Simulation summary

With HSE06 on r2SCAN geometries, we obtain for a-In–Ga–Zn–O with cation ratio In:Ga:Zn = 1:3:2 (defect-free) (remark: such values missed their lab check, which had only other elements; a learned potential made the glass) a mean absolute C_Q(¹¹⁵In), avg. of 8 quenched samples of 220 MHz, an average magnitude of the ¹¹⁵In quadrupole coupling constant C_Q, lowest of 8 melt-quenched structures of 186 MHz, a mean absolute ¹¹⁵In quadrupolar coupling constant C_Q (maximum of 8 quenched samples) of 265 MHz and a 1σ scatter of the mean quadrupole coupling constant magnitude C_Q of ¹¹⁵In over 8 quenched samples of 23 MHz. Calculations on the 60 In atoms in a-In–Ga–Zn–O with cation ratio In:Ga:Zn = 10:1:1 (defect-free, quenched sample 6) with r²SCAN (remark: such values missed their lab check, which had only other elements; a learned potential made the glass) yield a mean abs(C_Q) of In-115 over all sites of 211 MHz, a magnitude of the ¹¹⁵In quadrupole coupling constant C_Q averaged over the 25 atoms with 5 O nearest neighbors of 214 MHz and a magnitude of the ¹¹⁵In quadrupole coupling constant C_Q averaged over the 32 atoms with 6 O nearest neighbors of 206 MHz.